Calculated properties

decomposition of surface-bound CF2O to surface-bound CFO and fluorine adatom on Ir(111) by optB88-vdW//rev-vdW-DF2 (remark: not checked against measurements) -> reaction energy relative to isolated adsorbed species, without coadsorbate interactions -0.61 eV
Si vacancy near the interface of coherently strained Si0.5Ge0.5 on a Si(001) substrate, 3.5 Å into the Si0.5Ge0.5 from interface 1, at a site bonded to 2 Ge + 2 Si by TASK (remark: one site in one model; shallow levels aren't counted) -> q(E_F = E_VBM), Si0.5Ge0.5 0.00 e, stable defect charge state at E_F = E_C of Si0.5Ge0.5 -2 e
H_i defect in amorphous In-Ga-Zn oxide, cation ratio In:Ga:Zn = 3:1:1, mean over samples by HSE06 + transition-state theory with r²SCAN prefactors (remark: a learned potential made the glass; the activation energy is too high, to judge by measurements) -> defect diffusivity at 100 °C in charge state +1, as log10(D in cm²/s) -18.5, defect diffusivity at 200 °C in charge state +1, as log10(D in cm²/s) -14.9, defect diffusivity at 300 °C in charge state +1, as log10(D in cm²/s) -12.5, defect diffusivity at 400 °C in charge state +1, as log10(D in cm²/s) -10.8
the gas-phase dissociative ionization e⁻ + AlF3(PMe3) → AlF3⁺ + PMe3 + 2 e⁻ by B2GP-PLYP-D3(BJ)//ωB97X-D3(BJ) (remark: not checked against measurements) -> thermochemical threshold E_th(0 K) 15.96 eV
reaction Ta((CH3)3CN)(NH)* → Ta((CH3)3CN)N* + H* on N-terminated ε-TaN(10-11) by RPBE//rev-vdW-DF2 -> activation energy (E_a) relative to the adsorbed reactant state 1.05 eV
decomposition of surface-bound NH2N to surface-bound NH2 and nitrogen adatom on Ru(0001) by r²SCAN+rVV10//rev-vdW-DF2 (remark: not checked against measurements) -> reaction energy relative to isolated adsorbed species, without coadsorbate interactions -1.70 eV
elementary step CH3CH2CH2C* → CH3CH2CHC* + H* at the Al/Ni-terminated (110) surface of NiAl by RPBE//rev-vdW-DF2 -> activation energy (E_a) relative to the adsorbed reactant state 0.93 eV
hexagonal Zr (P63/mmc, #194), I3 stacking fault, also called T2, on the (0001) plane by RPBE on r²SCAN geometries (remark: not checked against measurements) -> planar fault energy 323 mJ/m²